DFT results

crystal & system & theory & remark & harmonic frequency [cm⁻¹] \\
\hline
hydroxylated α-cristobalite SiO$_{2}$(101) (single silanols, 4.9 OH/nm²) & band of the O-H stretch of OH bonded to Ru and Si (one mode per cell) at the reacting site before the step O-Ru(EtCp)* + N2H4 → O-Ru(NHNH2)* + EtCpH (earlier: Ru(EtCp)(dmpd) binds at O-H and loses dmpd as Hdmpd; dmpd = 2,4-dimethylpentadienyl), supercell cross-section 1.6 nm² & PBEsol & such values missed their lab check in r2SCAN+rVV10; another conformer than in r2SCAN+rVV10 & 3492 \\